{"formula": "CoFe", "sg": "#221", "case": "uniaxial [111] strain of +2%", "xc": "rSCAN", "mean density of states in a window of roughly ±0.2 eV centred on E_F [states/eV per atom]": 0.372, "⟨v_F⟩ [10⁵ m/s]": 5.601, "DOS spin polarization near E_F [%]": -25.98, "maximum local spin moment [μB]": 3.049, "total energy per atom referenced to zero strain [meV atom⁻¹]": 4.544, "uniaxial normal stress (compression negative) [GPa]": 6.586, "measured": "unstrained CoFe (Pm-3m): ordered moment = 2.8 μB (for Fe, ordered alloy, approximate, neutron diffraction and magnetization)"}
{"formula": "Pb2Cd3ZnSe6", "sg": "P4/mmm", "case": "at 1.5 GPa", "xc": "r²SCAN", "lattice parameter a [Å]": 4.129, "cell parameter along the c axis [Å]": 16.93, "crystallographic density D_x [g/cm3]": 7.426, "average nearest-neighbour interatomic distance [Å]": 2.752, "shortest bond length from Pb to its first coordination sphere [Å]": 2.920, "largest Pb–ligand distance in the first coordination shell [Å]": 2.990}